Q: What does GGA-PBEsol give for an ordered MgSn0.5Si0.5N2(100) slab [No. 82] (film thickness 9.4 Å)?
A: The electron affinity is 5.07 eV.

Task: estimate the LDA result for chalcopyrite InAgTe2.
Answer: GH 15.62 GPa, polycrystalline Young's modulus (Hill) 42.42 GPa, c11 62.49 GPa, c12 43.55 GPa, c13 43.48 GPa and c33 62.01 GPa

Q: What does rigid-ion Morse (force field) give for ZnMg2O3 [No. 164]?
A: The mean atomic volume is 9.4 Å³/atom.

Q: What does GGA-PBEsol give for Sb on the Pb site in cubic Laves phase PbAu2 (1/8 substitution) (remark: doubtful)?
A: The substitution energy is 0.09 eV.

Q: What does PW91+U give for Ti on the Bi site (site 1 of 2) in ordered BiGa0.5Al0.5O3 [No. 146] (1/8 substitution)?
A: The total spin moment per cell is 1 μB and the largest local spin magnetic moment μ_spin is 0.929 μB.

Q: What does GGA-PBE give for Pb substituting for Ga (site 3 of 3) in In2Ga3P5 [Cm] (11.1% Pb)?
A: The cell parameter a is 13.45 Å, the lattice constant b is 4.074 Å, the c-axis lattice parameter is 9.940 Å, the average distance from the impurity site to the 4 nearest atoms is 2.694 Å and the volumetric strain based on volume per atom is 3.461 %.

Task: estimate the MACE-MPA-0 (machine-learned potential) result for a sheet of Ta3CrTe8 (remark: not the ground state).
Answer: E_form -0.32 eV atom⁻¹

Task: estimate the WC result for rock-salt ZnO [No. 225].
Answer: calculated largest energy gap near the Fermi level 1.000 eV and calculated occupied-unoccupied gap 1.000 eV
Measurements on ZnO (wurtzite, P63mc) find a band gap of 3.44 eV (direct, low temperature).